Calculated properties

polar orthorhombic (Pca21) ZrO2 with Y on 6.25% of the cation sites, Si on 3.12% of the cation sites and compensating vacancies on 1.56% of the O sites, stress-free, one quasi-random Zr29Y2SiO63 cell, single domain, axis 1 the long one and 3 along the polarization as counted from fluorite by r2SCAN (remark: not checked against measurements) → elastic constant C44 69 GPa, elastic constant C55 61 GPa, elastic constant C66 98 GPa
dissociative attachment of a free electron to PO<sub>2</sub>H (gas phase, products P(O)H⁻ and O) by CCSD(T)//ωB97X-D3(BJ) (remark: not checked against measurements) → thermochemical threshold energy at 0 K 4.76 eV
SiH<sub>4</sub> adsorbed on GaN(0001) with 3/4 ML F (three F per four top Ga atoms), coverage 0.95 per nm², intact by r2SCAN+rVV10 (remark: not checked against measurements; the slab has an unscreened polarization field; at best metastable, as a reacted form is lower in r2SCAN+rVV10; a bond of the surface opens) → adsorption energy (negative if bound) -0.77 eV
otherwise H-saturated Si(110), reaction Ge2H6(g) → GeH3* + GeH3* (dissociative adsorption) at two bonded surface atoms (bare Si and bare Si), 1.25 nm² cell by HSE06-D3(BJ)//r2SCAN+rVV10 (remark: r2SCAN+rVV10 missed its lab check on barriers; other bonds change too; the product isn't quite the equation's) → reverse barrier 1.13 eV
bond scission in CH<sub>3</sub>C* to give CH<sub>3</sub>* and a carbon adatom on the Ru/Si-terminated (110) facet of RuSi in its CsCl-type phase by RPBE//rev-vdW-DF2 → activation barrier from the adsorbed reactant 1.86 eV
clean Ir(111), Mo atom (bonded to 6 F, and to Ir of the surface) of intact adsorbed MoF6, coverage 0.98 per nm² by r2SCAN+rVV10 (remark: partly dissociated, with a bond stretched by over 18%) → shortest bond length Mo-F 1.84 Å, longest bond length Mo-F 2.17 Å, bond length Mo-Ir (to the surface) 2.37 Å, height above the adsorbate-free surface's top heavy atom 2.5 Å
α-cristobalite SiO2(101) with 4.9 single silanols per nm², N atom (in CH5AlN; bonded to 2 H and Al; accepting an H bond from O) of the adsorbed product of the step O-AlMe2* + NH3 → O-AlMe(NH2)* + CH4 (earlier: AlMe3 monomer binds at O-H and loses Me as CH4), coverage 0.61 per nm² by PBEsol ΔSCF on r2SCAN+rVV10 geometries (remark: its lab check passed, but had no case like this; the product may have lower forms) → core-level N 1s binding energy (from the vacuum level of the adsorbate-free surface, calibrated to one measured line) 404.01 eV
aqueous conversion of [Ag(C2H3O2)(H2O)2] (distorted T-shaped, singlet, ligand bound by 1 carboxyl O) to [Ag(C2H3O2)(H2O)] (linear, singlet, ligand bound by 1 carboxyl O), balanced by liquid water; ligand, in any protonation state: acetate by LC-ωPBE-D3(BJ)/SMD//B3LYP-D4 with no outer waters (remark: not checked against measurements) → standard Gibbs energy change at 25 °C -10.4 kJ/mol
Ru(0001) surface with a 1/4 ML p(2×2) oxygen adlayer in hcp hollow sites, Ti atom (bonded to 4 Cl, and to O and Ru of the surface) of intact adsorbed TiCl4, coverage 0.99 per nm² by RPBE ΔSCF on r2SCAN+rVV10 geometries (remark: not checked against measurements; partly dissociated, with a bond stretched by over 18%; at best metastable, as a reacted form is lower; a bond of the surface opens; less sure for a transition metal in a compound) → core-level Ti 2p3/2 binding-energy shift (relative to Ti bonded to 4 Cl in gaseous TiCl4, after adding the adsorbate-free surface's work function) -4.24 eV
a free-standing (0001) film of 5 cation layers cut from layered hexagonal (P63/mmc) ZnO, indexed on a 3.4 × 3.4 × 4.4 Å cell, bare by r2SCAN on r2SCAN+rVV10 geometries (remark: not checked against measurements) → surface energy (mean of both faces) 0.54 J/m², energy relative to the bulk wurtzite (P63mc) phase 254.8 meV per cation, energy of the crystal that it was cut from relative to the bulk wurtzite (P63mc) phase 118.4 meV per cation, magnitude of the difference between its faces' vacuum levels 0.00 eV
gaseous BF, name: boron monofluoride by r2SCAN-D4//ωB97X-D3(BJ) → adiabatic ionization energy 10.69 eV
OSiO adsorbed on Mo(110) by RPBE//rev-vdW-DF2 (remark: the same calculation in rev-vdW-DF2 missed its lab check) → formation energy (against H2O(g), SiH4(g) and H2(g)) -2.03 eV
P42/nmc tetragonal HfO<sub>2</sub> containing 3.12% lanthanum and 3.12% niobium on the metal sites, stress-free, one quasi-random Hf30LaNbO64 cell by r2SCAN+rVV10 (remark: this method missed its lab check; the tetragonal cell is distorted, and is tetragonal only on average) → energy relative to the polar Pca21 phase 62.5 meV per formula unit
post-reaction complex of the ligand exchange ZnCl<sub>2</sub> + Al(C<sub>2</sub>H<sub>5</sub>)<sub>3</sub> → Zn(C<sub>2</sub>H<sub>5</sub>)Cl + Al(C<sub>2</sub>H<sub>5</sub>)<sub>2</sub>Cl in the gas phase, singlet by r2SCAN-D4//ωB97X-D3(BJ) (remark: not checked against measurements) → enthalpy at 298 K relative to the separated reactants -167.6 kJ/mol
ligand-exchange equilibrium [B(OH)<sub>4</sub>]⁻ + H<sub>2</sub>O<sub>2</sub> ⇌ [B(HO<sub>2</sub>)(OH)<sub>3</sub>]⁻ + H<sub>2</sub>O in water, ligand, in any protonation state: peroxide by r2SCAN-D4/SMD//B3LYP-D4 with 12 explicit outer waters (remark: not checked against measurements, and ωB97M-V/SMD's mean absolute error on binding constants is 1.8 log units) → log10 of the equilibrium constant at 25 °C 0.2
4H-SiC (P63mc), Mg on Si's site, on the quasi-cubic site of Si, net spin 1 μB at charge -1 and 0 μB at charge -2 by HISS + one-dimensional multiphonon theory with HSE06 coupling (remark: from an extrapolated curve; other routes probably dominate; such values missed their lab check badly, and real capture can be far faster) → direct multiphonon capture cross-section at 300 K (hole capture at charge -2) 3e-16 cm²
layered hexagonal (held flat) AlN with compensating vacancies on 4.17% of the cation sites and compensating vacancies on 4.17% of the N sites, stress-free, Al46N46 cell by r2SCAN+rVV10 (remark: not checked against measurements) → energy relative to the wurtzite phase 135.7 meV per formula unit
amorphous oxide of Ga and Zn in the atomic ratio 5:1, O atom (bonded to 3 Ga; 3.24 Å from the defect) at an O vacancy holding one H (charge -1; as H on metal; the missing O was bonded to 3 Ga; nearest metals Ga at 1.5 Å, Ga at 1.7 Å, Ga at 2.1 Å, Ga at 3.2 Å and Ga at 3.4 Å) by r2SCAN (remark: such values missed their lab check; a learned potential made the glass; metals trap two of the electrons, and in HSE06 such forms are almost never as stable as charge +1) → quadrupole coupling C_Q of ¹⁷O 4.18 MHz, field-gradient asymmetry η 0.81
adsorbate-free Si(001)-(2×1) strained biaxially by −1.5% in the surface plane, reaction Te (adatom) + Si (top layer) → Te (top layer) + Si (adatom) (incorporation of an adatom), 2.29 nm² cell by r2SCAN+rVV10 → mean length of the Te atom's bonds to the host (as an adatom) 2.52 Å, mean length of the Te atom's bonds to the host (in the top layer) 2.63 Å
monoclinic HfO2(010) between W(110) electrodes, W atom (bonded to 10 W at 2.64 to 3.26 Å and 2 Hf at 3.27 to 3.60 Å; in the electrode's outer plane) in a stack by PBEsol ΔSCF on r2SCAN geometries (remark: atoms' shifts narrowly missed their lab check; one small model of the interface) → core-level W 4f7/2 binding energy (from the Fermi level, calibrated to one measured line) 31.08 eV, core-level W 4f binding-energy shift (relative to the mean line inside the electrode) -0.01 eV, initial-state part of the W 4f shift (relative to the mean line inside the electrode) 0.14 eV, final-state (screening) part of the W 4f shift (relative to the mean line inside the electrode) -0.15 eV
Ru adatom on free-standing 1H-MoS<sub>2</sub> monolayer with a θ = 21.8° 5-7 tilt GB featuring S-S bonds by HSE06+rVV10 on r2SCAN+rVV10 geometries (remark: not checked against measurements; assumes that the spin changes freely; leaving the opening costs more) → barrier to pass through the sheet from its deepest site 1.75 eV
WBr5 adsorbed on W(110) by detailed balance with unit sticking on RPBE//rev-vdW-DF2 (remark: the same calculation in rev-vdW-DF2 missed its lab check on binding energies; some starts fell apart, so it may be short-lived) → log10 of the desorption rate constant in s⁻¹ (200 °C) -22.5, log10 of the desorption rate constant in s⁻¹ (300 °C) -15.5, log10 of the desorption rate constant in s⁻¹ (400 °C) -10.6
slab model of the orthorhombic Pca21 Hf<sub>0.5</sub>Zr<sub>0.5</sub>O<sub>2</sub> (001) surface (free-standing, 6 cation layers), polar axis c, Hf and Zr in alternate planes, with 1 × (F⁻ added on the positive face and O replaced by F on the negative face) per 26 Å² cell by one-shot HSE06 on r2SCAN+rVV10 orbitals and geometries (remark: not checked against measurements) → surface energy (mean of both faces, relative to the crystal and free HF and H2O at 0 K) 1.00 J/m², energy relative to the bulk monoclinic (P21/c) phase and free HF and H2O at 0 K 341.7 meV per cation, energy of the crystal that it was cut from relative to the bulk monoclinic (P21/c) phase 66.7 meV per cation
amorphous oxide of Ga and Zn in the atomic ratio 1:2, O atom (bonded to 1 Ga and 2 Zn; 3.21 Å from the defect) at an O vacancy (charge +2; the missing O was bonded to 1 Ga and 2 Zn; nearest metals Zn at 2.5 Å, Zn at 2.5 Å, Ga at 2.9 Å, Ga at 3.1 Å and Ga at 3.4 Å) by r2SCAN (remark: such values missed their lab check; a learned potential made the glass; includes a lasting rearrangement of the glass) → quadrupole coupling C_Q of ¹⁷O -4.79 MHz, field-gradient asymmetry η 0.68